Relaxed structures from a DFT study of interstitial Ni inside the layer in free-standing monolayer 1T-PtSe2

They can include metastable forms and reference structures, such as a clean host or a free molecule. Learned potentials proposed many of the starting structures, and made any amorphous part.

A slab (NiPt25Se50, charge +2, net moment 2 μB), relaxed in r2SCAN+rVV10:
76
Lattice="18.4222 0 0 -9.2111 15.9541 0 0 0 19" pbc="T T F"
Se 16.372 1.336 7.945
Se 9.34 13.523 7.948
Se 1.92 1.108 8.028
Se 5.571 13.855 8.141
Pt 9.076 15.885 8.075
Se 5.47 1.04 8.211
Se 9.197 1.052 8.201
Se 12.904 1.077 8.177
Se 3.633 4.219 8.211
Se 7.338 4.239 8.199
Se -0.023 4.261 8.237
Se 11.049 4.26 8.202
Se 14.74 4.287 8.231
Se 1.818 7.446 8.238
Se 5.507 7.442 8.201
Se 9.211 7.443 8.202
Se 12.911 7.456 8.25
Se -0.001 10.638 8.248
Se 3.683 10.643 8.195
Se 7.383 10.642 8.177
Se 11.08 10.626 8.23
Se -5.533 13.807 8.235
Se -1.855 13.809 8.237
Se 1.846 13.825 8.195
Se -1.835 7.455 8.278
Se -3.674 10.64 8.277
Pt 7.349 -0.001 9.535
Pt 11.062 0.007 9.512
Pt 14.791 0.039 9.47
Pt 5.495 3.175 9.53
Pt 9.197 3.188 9.518
Pt 12.892 3.195 9.526
Pt 3.671 6.368 9.535
Pt 7.357 6.375 9.518
Pt 11.048 6.381 9.542
Pt 5.536 9.58 9.511
Pt 9.211 9.571 9.526
Pt 3.723 12.788 9.493
Pt 7.428 12.795 9.47
Pt 1.793 3.147 9.555
Pt 16.568 3.203 9.576
Pt -3.682 6.39 9.591
Pt 0 6.379 9.593
Pt -5.521 9.574 9.59
Pt -1.831 9.581 9.598
Pt 1.857 9.582 9.552
Pt -3.688 12.768 9.593
Pt 0.014 12.774 9.552
Pt 11.057 12.752 9.575
Pt -5.589 15.936 9.555
Ni 0.05 0.032 10.585
Se 7.352 2.133 10.846
Se 11.048 2.132 10.84
Se 5.521 5.304 10.846
Se 9.196 5.312 10.846
Se 7.369 8.506 10.839
Se 5.587 11.736 10.798
Se 3.743 14.927 10.799
Se 3.65 2.109 10.877
Se 14.725 2.12 10.869
Se -1.844 5.322 10.931
Se 1.855 5.284 10.875
Se 12.877 5.307 10.88
Se -3.679 8.515 10.929
Se 0.028 8.517 10.908
Se 3.71 8.507 10.851
Se 11.033 8.503 10.879
Se -5.526 11.7 10.93
Se -1.823 11.724 10.907
Se 1.894 11.732 10.852
Se 9.197 11.698 10.868
Se -3.708 14.921 10.875
Se 0.01 14.916 10.852
Se 7.284 14.845 10.955
Se -0.036 2.321 11.055
Se -7.216 14.765 11.054

A slab (NiPt25Se50, charge +2, net moment 2 μB), relaxed in r2SCAN+rVV10:
76
Lattice="18.4222 0 0 -9.2111 15.9541 0 0 0 19" pbc="T T F"
Pt 18.387 0.02 7.847
Se 2.045 1.162 8.013
Se 16.342 1.203 7.972
Se 9.23 13.601 8.012
Se 9.205 1.049 8.306
Se 5.499 1.053 8.297
Se 12.903 1.062 8.275
Se -0.001 4.225 8.272
Se 3.666 4.241 8.286
Se 7.356 4.251 8.293
Se 11.053 4.256 8.288
Se 14.744 4.251 8.276
Se -1.832 7.448 8.316
Se 1.829 7.445 8.315
Se 5.51 7.456 8.307
Se 9.208 7.46 8.293
Se 12.907 7.459 8.306
Se -0.001 10.638 8.329
Se 3.679 10.65 8.314
Se -3.679 10.653 8.327
Se 7.372 10.66 8.286
Se 11.05 10.667 8.297
Se -5.549 13.841 8.304
Se -1.853 13.816 8.327
Se 1.847 13.819 8.315
Se 5.553 13.845 8.271
Pt 3.63 0.007 9.635
Pt 7.355 0 9.634
Pt 11.064 0.002 9.625
Pt 14.789 0.02 9.593
Pt 1.82 3.132 9.604
Pt 16.59 3.14 9.593
Pt 5.511 3.185 9.619
Pt 9.207 3.192 9.615
Pt 12.902 3.189 9.606
Pt -3.679 6.374 9.626
Pt -0.002 6.351 9.63
Pt 3.674 6.371 9.628
Pt 7.364 6.386 9.615
Pt 11.052 6.386 9.615
Pt -5.533 9.586 9.635
Pt -1.843 9.571 9.65
Pt 1.846 9.572 9.644
Pt 5.532 9.589 9.627
Pt 9.209 9.591 9.618
Pt 0.002 12.767 9.649
Pt 3.712 12.782 9.629
Pt 7.41 12.814 9.603
Pt 11.021 12.808 9.635
Pt -3.706 12.777 9.655
Ni -9.147 15.918 10.36
Se 7.36 2.137 10.944
Se 11.059 2.137 10.937
Se 14.747 2.123 10.943
Se -1.847 5.261 10.931
Se 1.842 5.26 10.932
Se 5.527 5.31 10.941
Se 9.209 5.321 10.934
Se 12.891 5.31 10.937
Se 7.377 8.515 10.94
Se 11.041 8.514 10.944
Se 5.579 11.732 10.932
Se 3.733 14.926 10.93
Se 3.665 2.125 10.963
Se -3.695 8.502 10.961
Se 0.002 8.483 10.963
Se 3.696 8.504 10.956
Se -5.569 11.716 10.957
Se -1.854 11.708 10.974
Se 1.867 11.713 10.963
Se 9.204 11.719 10.962
Se -3.718 14.921 10.957
Se 0.002 14.906 10.961
Se -0.011 2.226 11.067
Se 7.279 14.852 11.066
Se -7.215 14.802 11.153

A slab (NiPt25Se50, charge +2, net moment 4 μB), relaxed in r2SCAN+rVV10:
76
Lattice="18.4222 0 0 -9.2111 15.9541 0 0 0 19" pbc="T T F"
Se 2.166 1.102 7.96
Se 16.251 1.108 7.954
Se 9.214 13.717 8.026
Pt -0.004 0.151 8.102
Se -0.001 4.206 8.176
Se 3.687 4.236 8.202
Se 14.734 4.238 8.202
Se 7.371 4.26 8.215
Se 11.049 4.26 8.215
Se -1.834 7.441 8.22
Se 1.834 7.441 8.219
Se 5.517 7.466 8.216
Se 9.211 7.478 8.206
Se 12.904 7.466 8.216
Se 7.368 10.693 8.214
Se 11.055 10.693 8.215
Se -5.502 13.848 8.249
Se 5.502 13.849 8.248
Se 5.55 1.046 8.254
Se 9.21 1.05 8.259
Se 12.871 1.047 8.253
Se 0 10.634 8.269
Se -3.669 10.654 8.253
Se 3.669 10.654 8.252
Se -1.832 13.816 8.289
Se 1.831 13.817 8.288
Pt 1.848 3.133 9.505
Pt 16.573 3.135 9.504
Pt 5.536 3.194 9.545
Pt 12.885 3.195 9.544
Pt 0 6.339 9.524
Pt 3.684 6.369 9.533
Pt 7.371 6.4 9.53
Pt 11.05 6.4 9.53
Pt 14.738 6.37 9.533
Pt -5.531 9.592 9.55
Pt 5.531 9.592 9.549
Pt 9.211 9.61 9.531
Pt -7.383 12.823 9.544
Pt 7.384 12.824 9.542
Pt 3.717 0.005 9.593
Pt 14.705 0.007 9.591
Pt 9.21 3.202 9.552
Pt -1.842 9.554 9.574
Pt 1.843 9.555 9.573
Pt 0 12.748 9.616
Pt -3.681 12.765 9.603
Pt 3.682 12.766 9.601
Pt -1.83 15.95 9.602
Pt 1.829 15.95 9.602
Ni 9.21 15.951 10.533
Se -1.846 5.257 10.831
Se 1.846 5.257 10.83
Se 3.691 2.141 10.886
Se 7.374 2.15 10.892
Se 11.048 2.15 10.892
Se 14.73 2.142 10.885
Se 5.536 5.324 10.857
Se 9.211 5.34 10.857
Se 12.885 5.324 10.857
Se -3.703 8.488 10.871
Se 0 8.452 10.88
Se 3.703 8.489 10.87
Se 7.383 8.527 10.855
Se 11.039 8.527 10.856
Se -5.565 11.714 10.882
Se -1.852 11.671 10.926
Se 1.853 11.671 10.925
Se 5.566 11.716 10.88
Se 9.211 11.743 10.867
Se -3.674 14.891 10.937
Se 0 14.883 10.942
Se 3.674 14.892 10.935
Se -0.001 2.267 10.992
Se -7.231 14.843 11.046
Se 7.231 14.844 11.044

A slab (NiPt25Se50, charge +2), relaxed in r2SCAN+rVV10:
76
Lattice="18.4222 0 0 -9.2111 15.9541 0 0 0 19" pbc="T T F"
Pt 8.86 15.778 7.761
Se 16.289 1.403 7.894
Se 9.36 13.443 7.965
Se 5.602 13.854 8.228
Se 1.718 0.968 8.295
Se 12.899 1.068 8.316
Se -0.002 4.283 8.333
Se 3.694 10.637 8.346
Se 7.38 10.626 8.327
Se 1.85 13.828 8.346
Se 5.427 1.014 8.419
Se 9.186 1.038 8.387
Se 3.624 4.205 8.385
Se 7.317 4.218 8.39
Se 11.028 4.258 8.368
Se 14.717 4.33 8.355
Se 5.502 7.436 8.38
Se 9.206 7.425 8.373
Se -1.839 7.464 8.442
Se 1.825 7.452 8.395
Se 12.911 7.464 8.435
Se 0.005 10.64 8.415
Se 11.102 10.608 8.392
Se -5.512 13.81 8.409
Se -1.854 13.802 8.421
Se -3.671 10.642 8.466
Pt 14.85 0.05 9.531
Pt 16.575 3.188 9.61
Pt 3.751 12.797 9.612
Pt 7.464 12.809 9.557
Pt 11.081 0.006 9.669
Pt 1.751 3.149 9.7
Pt 5.47 3.157 9.721
Pt 9.189 3.177 9.698
Pt 12.894 3.195 9.659
Pt 0.002 6.378 9.734
Pt 3.666 6.359 9.702
Pt 7.351 6.364 9.695
Pt 11.045 6.375 9.714
Pt 1.868 9.585 9.713
Pt 5.546 9.583 9.672
Pt 9.215 9.563 9.678
Pt 0.029 12.775 9.72
Pt 11.048 12.764 9.692
Pt -1.872 15.944 9.723
Pt -3.682 6.39 9.758
Pt -5.519 9.574 9.776
Pt -1.822 9.581 9.771
Pt -3.681 12.763 9.783
Pt -5.614 15.882 9.791
Ni 0.33 0.021 10.125
Se 14.763 2.112 10.937
Se 5.621 11.776 10.926
Se 3.818 14.935 10.914
Se 7.547 14.976 10.895
Se -0.088 2.131 11.035
Se 7.341 2.124 11.033
Se 11.067 2.129 10.996
Se 1.838 5.266 11.018
Se 5.509 5.295 11.022
Se 9.193 5.303 11.019
Se 12.882 5.292 11.037
Se 3.717 8.509 11.015
Se 7.376 8.507 11.001
Se 1.931 11.746 10.997
Se 9.195 11.71 10.983
Se 0.029 14.917 11.022
Se 3.596 2.1 11.057
Se -1.825 5.265 11.05
Se -3.668 8.511 11.112
Se 0.04 8.507 11.066
Se 11.027 8.499 11.051
Se -5.553 11.72 11.101
Se -1.806 11.722 11.086
Se -3.706 14.911 11.069
Se -7.302 14.744 11.239

A slab (NiPt25Se50, charge +2, net moment 2 μB), relaxed in r2SCAN+rVV10:
76
Lattice="18.4222 0 0 -9.2111 15.9541 0 0 0 19" pbc="T T F"
Pt 8.893 15.82 7.796
Se 16.306 1.404 7.921
Se 9.376 13.488 7.99
Se 1.777 1.001 8.302
Se 12.894 1.067 8.329
Se 14.703 4.309 8.334
Se 7.384 10.642 8.334
Se 3.707 10.652 8.347
Se 5.618 13.876 8.252
Se 5.451 1.018 8.408
Se 9.189 1.034 8.395
Se 3.622 4.209 8.387
Se 7.312 4.22 8.392
Se 11.014 4.245 8.357
Se -0.018 4.287 8.351
Se 5.497 7.443 8.386
Se 9.188 7.424 8.361
Se 12.894 7.446 8.381
Se -1.839 7.467 8.409
Se 1.826 7.455 8.392
Se -3.662 10.632 8.425
Se 0.019 10.646 8.4
Se 11.088 10.599 8.359
Se -5.498 13.79 8.395
Se -1.843 13.802 8.415
Se 1.863 13.835 8.352
Pt 14.843 0.067 9.567
Pt 16.549 3.227 9.641
Pt 3.766 12.809 9.619
Pt 7.479 12.823 9.581
Pt 11.08 0.006 9.686
Pt 1.747 3.154 9.702
Pt 5.467 3.156 9.722
Pt 9.181 3.175 9.701
Pt 12.881 3.197 9.66
Pt -3.692 6.398 9.717
Pt -0.008 6.391 9.729
Pt 3.66 6.363 9.709
Pt 7.342 6.364 9.698
Pt 11.035 6.37 9.688
Pt -5.513 9.554 9.728
Pt -1.814 9.583 9.744
Pt 1.878 9.593 9.704
Pt 5.55 9.594 9.681
Pt 9.214 9.56 9.672
Pt -7.345 12.725 9.686
Pt 0.039 12.775 9.716
Pt -1.869 15.938 9.727
Pt -3.672 12.744 9.762
Pt -5.597 15.879 9.751
Ni 0.282 0.081 10.15
Se 5.632 11.783 10.938
Se 3.815 14.94 10.935
Se 7.514 14.975 10.922
Se 3.594 2.085 11.044
Se 7.335 2.119 11.038
Se 11.058 2.135 11.006
Se 14.741 2.14 10.964
Se -1.854 5.309 11.038
Se 1.827 5.275 11.022
Se 5.501 5.294 11.029
Se 9.192 5.307 11.014
Se 12.879 5.31 11.012
Se 3.719 8.515 11.016
Se 7.378 8.508 11.006
Se 11.041 8.492 11.02
Se 9.217 11.696 10.986
Se 1.944 11.75 10.997
Se 0.027 14.909 11.031
Se -0.111 2.197 11.095
Se -3.664 8.514 11.07
Se 0.046 8.521 11.054
Se -5.532 11.676 11.068
Se -1.795 11.715 11.071
Se -3.71 14.892 11.059
Se -7.296 14.724 11.204

A slab (NiPt25Se50, net moment 2 μB), relaxed in r2SCAN+rVV10:
76
Lattice="18.4222 0 0 -9.2111 15.9541 0 0 0 19" pbc="T T F"
Se 16.399 1.414 7.978
Se 9.424 13.498 7.98
Se 1.828 1.055 8.072
Se 12.905 1.1 8.144
Se 3.707 10.65 8.147
Se 7.405 10.627 8.144
Se 1.865 13.841 8.148
Se 5.603 13.871 8.117
Se 5.454 1.028 8.179
Se 9.191 1.059 8.164
Se 3.617 4.209 8.178
Se 7.32 4.226 8.181
Se -0.046 4.299 8.218
Se 11.024 4.259 8.181
Se 14.698 4.336 8.199
Se 5.512 7.431 8.164
Se 9.2 7.418 8.181
Se 12.89 7.442 8.218
Se -1.845 7.47 8.249
Se 1.827 7.454 8.194
Se -3.665 10.622 8.249
Se 0.012 10.643 8.202
Se 11.103 10.562 8.199
Se -5.511 13.765 8.219
Se -1.842 13.81 8.195
Pt 8.967 15.816 8.17
Pt 14.805 0.061 9.438
Pt 3.742 12.797 9.444
Pt 7.455 12.792 9.439
Pt 11.071 0.015 9.47
Pt 1.756 3.146 9.511
Pt 5.468 3.157 9.502
Pt 9.179 3.18 9.498
Pt 12.875 3.212 9.5
Pt 3.665 6.363 9.494
Pt 7.344 6.36 9.497
Pt 11.034 6.371 9.522
Pt 9.218 9.545 9.5
Pt 1.873 9.593 9.502
Pt 5.548 9.581 9.469
Pt 0.033 12.78 9.503
Pt -5.608 15.902 9.512
Pt -1.868 15.947 9.495
Pt -1.9 3.301 9.555
Pt -3.696 6.419 9.57
Pt 0.001 6.409 9.559
Pt -5.5 9.544 9.569
Pt -1.813 9.59 9.568
Pt -7.302 12.66 9.555
Pt -3.66 12.751 9.559
Ni 0.137 0.079 10.635
Se 3.604 2.081 10.818
Se 7.33 2.116 10.816
Se 11.038 2.126 10.81
Se 14.713 2.148 10.826
Se 1.845 5.294 10.834
Se 5.497 5.291 10.815
Se 9.18 5.301 10.83
Se 3.714 8.511 10.806
Se 7.36 8.497 10.809
Se 1.912 11.74 10.798
Se 5.593 11.738 10.757
Se 9.217 11.668 10.826
Se -3.704 14.905 10.835
Se 0.016 14.915 10.806
Se 3.751 14.929 10.757
Se 12.872 5.32 10.859
Se -1.851 5.393 10.92
Se -3.652 8.528 10.916
Se 0.051 8.541 10.871
Se 11.043 8.488 10.858
Se -5.467 11.655 10.92
Se -1.789 11.728 10.871
Se 7.319 14.862 10.882
Se -0.11 2.37 11.022
Se -7.213 14.674 11.022

A slab (NiPt25Se50, net moment 4 μB), relaxed in r2SCAN+rVV10:
76
Lattice="18.4222 0 0 -9.2111 15.9541 0 0 0 19" pbc="T T F"
Pt 18.372 0.01 8.031
Se 2.049 1.151 8.033
Se 16.316 1.234 7.955
Se 9.255 13.575 8.01
Se 5.522 1.058 8.22
Se 9.203 1.064 8.206
Se 12.871 1.071 8.172
Se 0.003 4.245 8.197
Se 3.674 4.247 8.223
Se 7.351 4.254 8.217
Se 11.029 4.263 8.19
Se 14.712 4.279 8.164
Se -1.836 7.448 8.209
Se 1.845 7.444 8.22
Se 5.518 7.449 8.223
Se 9.199 7.449 8.207
Se 12.888 7.449 8.194
Se -3.675 10.639 8.221
Se 0.009 10.636 8.219
Se 3.692 10.64 8.218
Se 7.369 10.643 8.21
Se 11.06 10.628 8.199
Se -5.514 13.821 8.225
Se -1.838 13.822 8.226
Se 1.849 13.827 8.211
Se 5.551 13.839 8.193
Pt 11.055 0.003 9.528
Pt 14.743 0.028 9.487
Pt 1.826 3.165 9.535
Pt 5.516 3.185 9.546
Pt 9.202 3.193 9.53
Pt 12.882 3.199 9.498
Pt 16.555 3.197 9.487
Pt -3.688 6.386 9.52
Pt 0 6.373 9.534
Pt 3.678 6.377 9.549
Pt 7.362 6.383 9.54
Pt 11.045 6.385 9.522
Pt -5.521 9.568 9.533
Pt -1.834 9.57 9.541
Pt 1.85 9.574 9.543
Pt 5.531 9.582 9.545
Pt 9.212 9.576 9.53
Pt -7.352 12.749 9.54
Pt 0.012 12.763 9.543
Pt 3.703 12.775 9.529
Pt 7.399 12.788 9.518
Pt -1.84 15.951 9.544
Pt -3.675 12.759 9.557
Pt -5.524 15.941 9.556
Ni -9.103 15.941 10.532
Se 11.055 2.135 10.841
Se 14.725 2.141 10.818
Se -1.852 5.314 10.846
Se 12.891 5.318 10.835
Se 3.706 14.907 10.842
Se 3.668 2.116 10.872
Se 7.367 2.126 10.864
Se -0.061 2.276 10.949
Se 1.831 5.3 10.862
Se 5.522 5.314 10.869
Se 9.209 5.319 10.855
Se -3.678 8.505 10.862
Se 0.006 8.499 10.863
Se 3.688 8.512 10.872
Se 7.374 8.514 10.862
Se 11.054 8.508 10.851
Se -5.512 11.679 10.876
Se -1.827 11.694 10.873
Se 1.865 11.709 10.861
Se 5.551 11.726 10.853
Se 9.218 11.707 10.856
Se -3.668 14.885 10.882
Se 0.01 14.89 10.868
Se 7.272 14.878 10.925
Se -7.138 14.73 11.045

A slab (NiPt25Se50, net moment 2 μB), relaxed in r2SCAN+rVV10:
76
Lattice="18.4222 0 0 -9.2111 15.9541 0 0 0 19" pbc="T T F"
Se 1.9 1.096 7.921
Se 12.826 1.135 8.049
Se 16.42 1.414 7.986
Se 9.436 13.519 7.995
Se 5.554 13.842 7.958
Se 5.482 1.034 8.108
Se 9.181 1.07 8.087
Se 3.636 4.23 8.108
Se 7.333 4.235 8.106
Se 11.03 4.279 8.122
Se 1.819 7.444 8.14
Se 5.517 7.417 8.088
Se 9.221 7.415 8.124
Se 7.397 10.542 8.051
Se -0.005 10.634 8.138
Se 3.691 10.614 8.051
Se -1.855 13.808 8.14
Se 1.826 13.843 8.051
Se -0.041 4.305 8.208
Se 14.728 4.324 8.182
Se 12.9 7.449 8.185
Se -1.844 7.462 8.216
Se -3.671 10.626 8.217
Se 11.108 10.594 8.185
Se -5.504 13.766 8.21
Pt 8.976 15.822 8.461
Pt 14.718 0.071 9.277
Pt 7.421 12.712 9.28
Pt 3.712 12.78 9.324
Pt 11.043 0.012 9.391
Pt 5.495 3.173 9.426
Pt 9.186 3.189 9.426
Pt 12.867 3.216 9.445
Pt 3.674 6.371 9.432
Pt 7.354 6.361 9.427
Pt 9.218 9.536 9.448
Pt 1.862 9.587 9.435
Pt 5.532 9.558 9.392
Pt 0.023 12.774 9.435
Pt -1.856 15.951 9.433
Pt 1.801 3.208 9.474
Pt -3.69 6.415 9.54
Pt 0.004 6.416 9.531
Pt 11.044 6.377 9.482
Pt -5.501 9.551 9.542
Pt -1.817 9.587 9.526
Pt -3.653 12.749 9.532
Pt -5.531 15.91 9.475
Pt -1.885 3.29 9.558
Pt -7.304 12.677 9.563
Ni 1.205 0.693 10.326
Se 7.535 14.989 10.258
Se 5.552 11.736 10.642
Se 3.728 14.895 10.642
Se 7.344 2.124 10.748
Se 11.028 2.122 10.741
Se 5.511 5.298 10.748
Se 3.703 8.514 10.744
Se 7.351 8.49 10.743
Se 1.909 11.738 10.713
Se 0.013 14.904 10.744
Se 3.65 2.107 10.796
Se 14.684 2.108 10.753
Se 1.868 5.329 10.803
Se 9.184 5.302 10.774
Se 12.876 5.317 10.825
Se 11.043 8.492 10.826
Se 0.051 8.553 10.829
Se -1.778 11.722 10.83
Se 9.167 11.664 10.756
Se -3.661 14.908 10.804
Se -1.845 5.405 10.911
Se -3.653 8.527 10.881
Se -5.45 11.653 10.914
Se -0.049 2.466 11.075
Se -7.097 14.678 11.079

A slab (NiPt25Se50, charge +1, net moment 1 μB), relaxed in r2SCAN+rVV10:
76
Lattice="18.4222 0 0 -9.2111 15.9541 0 0 0 19" pbc="T T F"
Se 1.881 1.088 8.049
Se 16.39 1.367 7.956
Se 9.378 13.508 7.957
Se 12.901 1.087 8.147
Se 5.587 13.863 8.122
Pt 9.038 15.852 8.124
Se 5.461 1.036 8.192
Se 9.191 1.055 8.174
Se 3.625 4.214 8.194
Se 7.325 4.232 8.185
Se -0.032 4.279 8.219
Se 11.032 4.257 8.177
Se 14.715 4.307 8.192
Se 1.824 7.45 8.21
Se 5.506 7.436 8.177
Se 9.2 7.43 8.178
Se 12.896 7.448 8.211
Se -1.839 7.462 8.246
Se -3.669 10.633 8.246
Se 0.006 10.641 8.215
Se 3.694 10.647 8.165
Se 7.39 10.634 8.15
Se 11.085 10.593 8.194
Se -5.522 13.789 8.219
Se -1.849 13.811 8.208
Se 1.855 13.832 8.164
Pt 14.798 0.052 9.443
Pt 7.443 12.795 9.446
Pt 11.066 0.011 9.481
Pt 1.773 3.149 9.534
Pt 5.481 3.166 9.515
Pt 9.187 3.184 9.499
Pt 12.881 3.203 9.497
Pt 3.667 6.367 9.512
Pt 7.349 6.368 9.5
Pt 11.039 6.376 9.514
Pt 1.864 9.588 9.52
Pt 5.54 9.582 9.484
Pt 9.213 9.558 9.499
Pt 0.023 12.777 9.519
Pt 3.733 12.793 9.461
Pt -5.598 15.918 9.533
Pt -1.865 15.95 9.509
Pt -1.879 3.254 9.551
Pt -3.691 6.403 9.557
Pt -0.001 6.395 9.566
Pt -5.513 9.558 9.558
Pt -1.824 9.585 9.568
Pt -7.331 12.701 9.553
Pt -3.674 12.758 9.566
Ni 0.114 0.058 10.63
Se 3.627 2.095 10.849
Se 7.343 2.124 10.826
Se 11.044 2.13 10.813
Se 14.717 2.138 10.834
Se 5.509 5.299 10.827
Se 9.189 5.308 10.826
Se 12.874 5.315 10.849
Se 3.71 8.512 10.824
Se 7.365 8.503 10.815
Se 1.903 11.737 10.817
Se 5.592 11.74 10.77
Se 9.209 11.681 10.836
Se -3.703 14.91 10.85
Se 0.014 14.915 10.822
Se 3.749 14.931 10.768
Se 1.847 5.293 10.851
Se -1.855 5.361 10.908
Se -3.669 8.519 10.902
Se 0.036 8.529 10.878
Se 11.039 8.495 10.85
Se -5.495 11.67 10.91
Se -1.807 11.723 10.878
Se 7.305 14.861 10.905
Se -0.086 2.361 11.035
Se -7.195 14.699 11.044

A slab (NiPt25Se50, charge +1, net moment 3 μB), relaxed in r2SCAN+rVV10:
76
Lattice="18.4222 0 0 -9.2111 15.9541 0 0 0 19" pbc="T T F"
Se 2.051 1.399 7.967
Se 9.028 13.493 7.976
Se 16.571 1.068 8.054
Se -5.58 13.86 8.137
Pt -8.984 15.832 8.095
Se 12.965 1.028 8.192
Se 5.517 1.092 8.175
Se 9.23 1.056 8.186
Se 11.092 4.235 8.19
Se 14.806 4.214 8.19
Se 0.047 4.284 8.239
Se 7.382 4.266 8.21
Se 9.211 7.434 8.211
Se 12.914 7.437 8.186
Se -1.815 7.45 8.226
Se -3.691 10.645 8.18
Se 0.002 10.638 8.245
Se 11.026 10.636 8.177
Se -1.851 13.832 8.18
Se 1.853 13.805 8.228
Se 5.525 13.775 8.242
Se 3.7 4.325 8.255
Se 1.848 7.464 8.299
Se 5.516 7.455 8.278
Se 3.673 10.626 8.3
Se 7.318 10.594 8.257
Pt 3.633 0.047 9.464
Pt 7.36 0.013 9.497
Pt -1.769 3.143 9.525
Pt 5.541 3.206 9.534
Pt 9.237 3.185 9.513
Pt 12.944 3.165 9.508
Pt -3.666 6.363 9.515
Pt 11.074 6.367 9.513
Pt -1.862 9.586 9.54
Pt 9.207 9.558 9.536
Pt 12.883 9.578 9.497
Pt -3.726 12.79 9.478
Pt -0.02 12.778 9.541
Pt 10.989 12.79 9.466
Pt 5.604 15.918 9.527
Pt 1.869 15.951 9.516
Pt 1.879 3.252 9.588
Pt 0.001 6.394 9.594
Pt 3.689 6.407 9.625
Pt 7.382 6.378 9.56
Pt 1.823 9.586 9.615
Pt 5.51 9.561 9.626
Pt 7.335 12.707 9.59
Pt 3.675 12.761 9.596
Ni 18.388 0.023 10.558
Se 7.386 2.128 10.834
Se 11.088 2.127 10.828
Se 14.799 2.095 10.835
Se 9.243 5.303 10.849
Se 12.917 5.292 10.827
Se -3.712 8.504 10.834
Se 11.064 8.498 10.835
Se -5.581 11.732 10.789
Se -1.9 11.735 10.837
Se -3.737 14.926 10.788
Se -0.008 14.921 10.835
Se 3.707 2.128 10.864
Se -1.852 5.28 10.858
Se 5.554 5.31 10.902
Se -0.045 8.526 10.911
Se 7.392 8.494 10.903
Se 1.806 11.733 10.912
Se 9.223 11.686 10.866
Se -7.267 14.836 10.945
Se 3.712 14.921 10.861
Se 0.054 2.306 11.031
Se 1.836 5.351 10.961
Se 3.662 8.524 10.966
Se 5.496 11.693 10.963
Se 7.241 14.76 11.033

A slab (NiPt25Se50, charge +1, net moment 5 μB), relaxed in r2SCAN+rVV10:
76
Lattice="18.4222 0 0 -9.2111 15.9541 0 0 0 19" pbc="T T F"
Pt 0 0.003 8.041
Se 2.082 1.201 8
Se 16.34 1.202 8.001
Se 9.212 13.553 8.002
Se 5.534 1.056 8.245
Se 12.891 1.056 8.246
Se 0.001 4.253 8.241
Se 3.681 4.264 8.244
Se 7.37 4.255 8.238
Se 11.055 4.255 8.239
Se 14.743 4.264 8.246
Se 9.213 7.447 8.238
Se 7.36 10.638 8.243
Se 11.065 10.637 8.244
Se -5.526 13.828 8.24
Se 5.527 13.829 8.24
Se 9.213 1.053 8.257
Se -1.835 7.45 8.273
Se 1.837 7.451 8.273
Se 5.518 7.452 8.255
Se 12.907 7.452 8.257
Se -3.676 10.64 8.273
Se 0.001 10.637 8.284
Se 3.678 10.64 8.272
Se -1.839 13.82 8.273
Se 1.842 13.82 8.273
Pt 3.677 0.009 9.553
Pt 7.369 -0.001 9.587
Pt 11.056 -0.001 9.588
Pt 14.747 0.009 9.555
Pt 1.846 3.179 9.554
Pt 5.529 3.192 9.562
Pt 9.212 3.191 9.567
Pt 12.896 3.192 9.563
Pt 16.578 3.179 9.554
Pt -3.681 6.382 9.588
Pt 0.001 6.374 9.592
Pt 3.684 6.382 9.585
Pt 7.37 6.383 9.565
Pt 11.055 6.383 9.566
Pt -5.525 9.576 9.586
Pt -1.841 9.573 9.605
Pt 1.844 9.573 9.604
Pt 5.527 9.576 9.585
Pt 9.212 9.573 9.56
Pt -3.69 12.768 9.591
Pt 0.001 12.764 9.605
Pt 3.692 12.768 9.591
Pt 7.381 12.768 9.553
Pt 11.043 12.768 9.553
Ni 0.002 0.001 10.446
Se 3.683 2.126 10.885
Se 7.368 2.137 10.895
Se 11.056 2.137 10.896
Se 14.742 2.126 10.886
Se -1.841 5.296 10.906
Se 1.845 5.297 10.905
Se 5.534 5.313 10.894
Se 9.212 5.319 10.887
Se 12.89 5.313 10.895
Se -3.69 8.506 10.921
Se 0.001 8.497 10.926
Se 3.693 8.506 10.919
Se 7.379 8.508 10.893
Se 11.045 8.508 10.893
Se -5.545 11.712 10.905
Se -1.852 11.706 10.926
Se 1.854 11.706 10.926
Se 5.547 11.711 10.904
Se 9.212 11.704 10.884
Se -3.702 14.903 10.905
Se 0.001 14.899 10.921
Se 3.704 14.902 10.906
Se 0.001 2.256 11
Se -7.257 14.828 10.999
Se 7.261 14.828 11
